Calculated properties

* vacuum-separated HfO₂ (010) slab containing 6 cation layers and constructed from the monoclinic structure (space group P21/c), under +1.5% biaxial strain, clean surfaces: r2SCAN+rVV10 (remark: this method missed its lab check) change from the bulk in the spacing between cation layers 1 and 2 (counted from the surface, mean of both faces) -8.2 %, change from the bulk in the spacing between cation layers 2 and 3 (counted from the surface, mean of both faces) 2.1 %, change from the bulk in the spacing between cation layers 3 and 4 (counted from the surface, mean of both faces) -0.8 %
* substrate-free ZrO₂ film with a thickness of 8 cation layers, cut parallel to the (010) plane of the polar Pca21 crystal, bulk P along [001], 2 surface oxygen per face per 27 Å² cell replaced, each by 2 fluorine atoms: r2SCAN+rVV10 (remark: not checked against measurements) change from the bulk in the spacing between cation layers 1 and 2 (counted from the surface, mean of both faces) 8.8 %, change from the bulk in the spacing between cation layers 2 and 3 (counted from the surface, mean of both faces) -1.6 %, change from the bulk in the spacing between cation layers 3 and 4 (counted from the surface, mean of both faces) 1.5 %, change from the bulk in the spacing between cation layers 4 and 5 (counted from the surface, mean of both faces) -0.3 %